Computed values

Th₂Fe₃B₆ (Cmmm, No. 65) | r2SCAN | calculated density: 9.08 g/cm^3 | decomposition energy ΔEd (compound minus competing phases): 45 meV/atom | E_coh per atom: 6.14 eV per atom | N(EF): 0.34 per eV per atom
GaCr₄S₈ (F4̄3m, No. 216) | r2SCAN | calculated density: 3.68 g/cm^3 | decomposition energy ΔEd (compound minus competing phases): 13 meV/atom | E_coh per atom: 4.06 eV per atom | N(EF): 0.72 per eV per atom
Fe₃Pt₄Al (Pmmm, No. 47) | r2SCAN | calculated density: 14.43 g/cm^3 | decomposition energy ΔEd (compound minus competing phases): 24 meV/atom | E_coh per atom: 5.55 eV per atom | N(EF): 0.48 per eV per atom
MgSnAsP (Cc, No. 9) | r2SCAN | calculated density: 3.93 g/cm^3 | decomposition energy ΔEd (compound minus competing phases): 2 meV/atom | E_coh per atom: 3.22 eV per atom
V₄Mo₂O₁₃ (P1, No. 1) | r²SCAN+U | calculated density: 4.25 g/cm^3
wurtzite MgSe (P6₃mc, No. 186) | r2SCAN | calculated density: 3.27 g/cm^3 | decomposition energy ΔEd (compound minus competing phases): -730 meV/atom | E_coh per atom: 3.60 eV per atom; vs measured: MgSe (phase not stated): cohesive energy = 662 kJ/mol (heats of formation); MgSe (rock salt, Fm-3m): density = 4.21 g/cm³
Pr₃TaO₄Cl₆ (P6₃/m, No. 176) | r²SCAN+rVV10 | calculated density: 5.24 g/cm^3 | decomposition energy ΔEd (compound minus competing phases): 8 meV/atom
low-pressure Mg₃BN₃ | PBEsol | calculated density: 2.40 g/cm^3 | decomposition energy ΔEd (compound minus competing phases): 59 meV/atom; vs measured: density = 2.4 g/cm³ (hexagonal, Mg3BN3(I), low-pressure phase, calculated from lattice parameters)
Ba3Al2Sn2 (Immm) | r2SCAN | calculated density: 4.62 g/cm^3 | decomposition energy ΔEd (compound minus competing phases): -13 meV/atom | E_coh per atom: 3.47 eV per atom | N(EF): 0.35 per eV per atom
ordered Cd₀.₁₂₅Zn₀.₈₇₅SnAs₂ (I4̄, No. 82) | HSEsol | calculated density: 5.63 g/cm^3 | decomposition energy ΔEd (compound minus competing phases): 3 meV/atom
BiCuOTe (P4/nmm, No. 129) | r2SCAN | calculated density: 8.84 g/cm^3 | decomposition energy ΔEd (compound minus competing phases): 24 meV/atom | E_coh per atom: 3.42 eV per atom
ZnN₂H₄Te (P2₁, No. 4) | r²SCAN+rVV10 | calculated density: 3.66 g/cm^3 | decomposition energy ΔEd (compound minus competing phases): 134 meV/atom | E_coh per atom: 3.14 eV per atom
La2PTe (R-3m) | r2SCAN | calculated density: 5.87 g/cm^3 | decomposition energy ΔEd (compound minus competing phases): -18 meV/atom | E_coh per atom: 5.29 eV per atom | N(EF): 0.45 per eV per atom
RaNiO₃ (P6₃/mmc, No. 194) | r²SCAN+U | calculated density: 7.90 g/cm^3 | decomposition energy ΔEd (compound minus competing phases): -83 meV/atom
Sc12Fe12B48F (P2/m), no spin | r2SCAN | calculated density: 4.63 g/cm^3 | E_coh per atom: 6.12 eV per atom | N(EF): 0.268 per eV per atom
CaSnF6 (R-3) | r²SCAN+rVV10 | calculated density: 3.78 g/cm^3 | decomposition energy ΔEd (compound minus competing phases): -71 meV/atom | E_coh per atom: 4.73 eV per atom
BaAgHg (P6̄m2, No. 187) | r2SCAN | calculated density: 7.96 g/cm^3 | decomposition energy ΔEd (compound minus competing phases): -2 meV/atom | E_coh per atom: 2.23 eV per atom | N(EF): 0.72 per eV per atom
LuMoO₄ (C2/c, No. 15) | r2SCAN | calculated density: 7.91 g/cm^3 | decomposition energy ΔEd (compound minus competing phases): 12 meV/atom | E_coh per atom: 6.44 eV per atom
B₃₂PN₃₁ (Imm2, No. 44) | HSE06+D3 | calculated density: 2.34 g/cm^3 | decomposition energy ΔEd (compound minus competing phases): 104 meV/atom
ordered Ba₀.₂₅Sr₀.₇₅ (Pm3̄m, No. 221) | r2SCAN | calculated density: 2.76 g/cm^3 | decomposition energy ΔEd (compound minus competing phases): 27 meV/atom | E_coh per atom: 1.85 eV per atom | N(EF): 0.92 per eV per atom
Tl₄ThTe₄ (C2/m, No. 12) | r2SCAN | calculated density: 7.50 g/cm^3 | decomposition energy ΔEd (compound minus competing phases): 5 meV/atom | E_coh per atom: 3.35 eV per atom
LiSr₄B₃N₆ (Im3̄m, No. 229) | r2SCAN | calculated density: 3.81 g/cm^3 | decomposition energy ΔEd (compound minus competing phases): -39 meV/atom | E_coh per atom: 5.28 eV per atom; vs measured: density = 3.797 g/cm³ (cubic, X-ray density)
LuRhGe (Pnma, No. 62) | r2SCAN | calculated density: 10.91 g/cm^3 | decomposition energy ΔEd (compound minus competing phases): -38 meV/atom | E_coh per atom: 5.59 eV per atom | N(EF): 0.34 per eV per atom
Co₅Al₆ (Immm, No. 71) | r2SCAN | calculated density: 5.67 g/cm^3 | decomposition energy ΔEd (compound minus competing phases): 48 meV/atom | E_coh per atom: 4.56 eV per atom | N(EF): 0.31 per eV per atom
Lu2Ni2Al (Immm) | PBEsol | calculated density: 9.58 g/cm^3 | N(EF): 0.58 per eV per atom
Hf₂CN (R3̄m, No. 166) | r2SCAN | calculated density: 13.20 g/cm^3 | decomposition energy ΔEd (compound minus competing phases): 9 meV/atom | E_coh per atom: 7.90 eV per atom | N(EF): 0.22 per eV per atom
Y₄ZnTe₃ (Cmcm, No. 63) | r²SCAN+rVV10 | calculated density: 6.05 g/cm^3 | decomposition energy ΔEd (compound minus competing phases): 41 meV/atom | E_coh per atom: 4.59 eV per atom | N(EF): 0.50 per eV per atom
CaInF5 (C2/c) | r2SCAN | calculated density: 3.68 g/cm^3 | decomposition energy ΔEd (compound minus competing phases): 32 meV/atom | E_coh per atom: 4.64 eV per atom
RbAg₃Te₂ (P1̄, No. 2), without spin polarization | r²SCAN+rVV10 | calculated density: 6.55 g/cm^3 | E_coh per atom: 3.01 eV per atom
1T-SnS₂ | rev-vdW-DF2 | calculated density: 4.38 g/cm^3 | decomposition energy ΔEd (compound minus competing phases): -35 meV/atom; vs measured: density = 4.5 g/cm³ (berndtite, synthetic)
Mg11Rh4In9 (Cmmm) | r2SCAN | calculated density: 5.95 g/cm^3 | decomposition energy ΔEd (compound minus competing phases): 32 meV/atom | E_coh per atom: 2.89 eV per atom | N(EF): 0.38 per eV per atom
(SF₃)(BF₄) (Pnma, No. 62) | r²SCAN+rVV10 | calculated density: 2.63 g/cm^3 | decomposition energy ΔEd (compound minus competing phases): -33 meV/atom | E_coh per atom: 4.12 eV per atom